Compound & Symmetry & System & Method & Formation energy [eV/atom] & experimental value \\
\hline
Ga2 Ni6 O9 & R-3 & - & r2SCAN+U & -1.46 & - \\
O6 Sc2 W1 & P2/c & - & r2SCAN+U & -3.20 & - \\
magnesium ferrite & C222_1 & - & r2SCAN & -2.08 & MgFe2O4 (magnesioferrite, cubic, Fd-3m): formation enthalpy -1430 kJ/mol, or -2.1169 eV/atom (298 K) \\
Al5 As4 Ga1 Sb2 & P-4m2 & - & r2SCAN+rVV10 & -0.45 & - \\
N3 O7 Ti6 & Cm & - & r2SCAN & -2.79 & - \\
Ga2 Mg1 Ru1 & Fm-3m & - & r2SCAN & -0.15 & - \\
Ge9 S2 Se6 & R-3m & spin-paired calculation & r2SCAN+rVV10 & -0.08 & - \\
Ni2ThO4 & P4/nmm & - & r2SCAN+U & -2.40 & - \\
Cs2 Se3 Te1 & P2_1/c & - & r2SCAN+rVV10 & -0.88 & - \\
Bi14WO24 & P1 & - & r2SCAN & -1.41 & - \\
S2 Se6 Th1 W6 & R-3 & - & r2SCAN+rVV10 & -0.69 & - \\
BaCu2GeSe4 & P3121 & - & r2SCAN & -0.85 & - \\
Ba3 Be1 O5 & Pmma & - & r2SCAN & -2.48 & - \\
PrNi4Ru & Cmmm & - & r2SCAN & -0.15 & - \\
P40 Si3 Sr21 Zn41 & P3 & - & LAK & -0.79 & - \\
Br2 Cs2 Hf1 I4 & C2/m & - & r2SCAN+rVV10 & -1.61 & - \\